PET-MAD-S 1.6 (machine-learned potential) gives TaSiC₂ [P3m1] a formation enthalpy of -0.1 eV per atom. MACE-MPA-0 (machine-learned potential) gives Al3NAs2 [P3m1] a formation enthalpy of -0.5 eV per atom. r2SCAN predicts that TaNbV₂O₁₀ [Pm] (remark: doubtful: it includes the strain energy of another functional's geometry) has a formation enthalpy of -2.7 eV per atom. PET-OMAD-S (machine-learned potential) gives Na₂CuClBr₂ [P3m1] a formation enthalpy of -1.2 eV per atom. LDA predicts that SnSi₁₁ [R3] has a formation enthalpy of 0.0 eV per atom. WC gives Fe₃Rh [Fm3̄m] (remark: doubtful: it includes the strain energy of another functional's geometry) a formation enthalpy of 0.0 eV per atom. r2SCAN predicts that LiAu₂PbSn₂ [R3m] has a formation enthalpy of -0.2 eV per atom. PBEsol predicts that YLuP₄C₄ [P4/m] has a formation enthalpy of 0.4 eV per atom. r2SCAN predicts that La₂PbHfO₆ [P4/mmm] has a formation enthalpy of -2.7 eV per atom. PBE predicts that GeSiCSn [R3m] (remark: doubtful: it includes the strain energy of another functional's geometry) has a formation enthalpy of 0.5 eV per atom. PBE predicts that Ba₂CdHgTe₄ [Pmn2₁] (remark: doubtful: it includes the strain energy of another functional's geometry) has a formation enthalpy of -1.0 eV per atom. r2SCAN predicts that TiTaNbN3 [P3m1] has a formation enthalpy of -1.4 eV per atom. r2SCAN gives PbGeSi2O8 [P3] a formation enthalpy of -2.1 eV per atom. PBE+U gives EuIr₆Ge₄ [P6̄m2] a formation enthalpy of -0.4 eV per atom. MACE-MPA-0 (machine-learned potential) predicts that MgZnSiO₄ [Imma] has a formation enthalpy of -2.4 eV per atom. SCAN predicts that Ni₃Pd [P6₃/mmc] (remark: doubtful: it includes the strain energy of another functional's geometry) has a formation enthalpy of 0.1 eV per atom. WC gives PtTiSi [F4̄3m] (remark: doubtful: it includes the strain energy of another functional's geometry) a formation enthalpy of -0.6 eV per atom. PBEsol predicts that RuPd₂Pt₃Si₃ [Amm2] has a formation enthalpy of -0.7 eV per atom. r2SCAN gives BiFeO₃ [R3c] (ferromagnetic order) (remark: doubtful: it includes the strain energy of another functional's geometry) a formation enthalpy of -1.4 eV per atom. rev-vdW-DF2 gives Mo₃SnS₈ [P6̄m2] a formation enthalpy of -0.8 eV per atom. r2SCAN+rVV10 gives RbMgBO₃ [P6₃/mmc] a formation enthalpy of -2.6 eV per atom. PBE predicts that InAlPSb [P3m1] has a formation enthalpy of -0.2 eV per atom. PBEsol predicts that ordered Na₀.₅Li₀.₅Se [P6₃/mmc] has a formation enthalpy of -0.8 eV per atom. PBE gives HoFe₆Ga₆ [Immm] a formation enthalpy of -0.3 eV per atom. PBEsol gives ZnCdV2O7 [C2/m] (C2 order with 67% unlike pairs) a formation enthalpy of -2.0 eV per atom. PBE gives NbAs₂ [C2/m] (starting from the C2 structure) a formation enthalpy of -0.5 eV per atom. LDA predicts that Ni₂PdSn [Fm3̄m] (remark: doubtful: it includes the strain energy of another functional's geometry) has a formation enthalpy of -0.2 eV per atom. WC predicts that Li₇TiO₆ [R3] (remark: doubtful: it includes the strain energy of another functional's geometry) has a formation enthalpy of -2.1 eV per atom. r2SCAN gives LiAlMn₄Se₈ [F4̄3m] (remark: not the ground state) a formation enthalpy of -0.9 eV per atom. r2SCAN gives LiLaHfTiO₆ [F4̄3m] a formation enthalpy of -3.4 eV per atom. LDA predicts that TiPtSe4 [P2/m] (remark: doubtful: it includes the strain energy of another functional's geometry) has a formation enthalpy of -0.7 eV per atom. LDA+SOC predicts that TlPbI₃ [Pm3̄m] (remark: doubtful: it includes the strain energy of another functional's geometry) has a formation enthalpy of -0.6 eV per atom.